First-principles data

## monoclinic Ni2AgCu3 (space group Pm, #6), biaxial ε∥ = +2.4%, (001) plane
EAM (force field) results
atomic volume: 13.0 Å^3/atom

## Ba2Li2CS (space group P-6m2)
r²SCAN results
mass per unit volume: 4.197 g cm⁻³
nearest-neighbor distance averaged over all atoms: 2.610 Å
lattice parameter a: 4.174 Å
length of lattice vector c: 8.725 Å
average of the 3 shortest interatomic distances from the Li site: 2.410 Å

## Pd3Hg (space group Pm-3m)
r2SCAN+rVV10 results
elastic tensor component C44: 60.52 GPa
ν_VRH: 0.398
longitudinal sound speed in the polycrystalline material: 3.998 km/s
transverse sound velocity vt of the polycrystalline aggregate: 1.648 km/s
Debye temperature (elastic): 220.3 K

## tetragonal ordered Mg0.2Cd0.8Se (space group I-4m2, #119), uniaxially strained by +1% along [110]
PET-OMAD-S (machine-learned potential) results
atomic volume: 27.8 Å^3/atom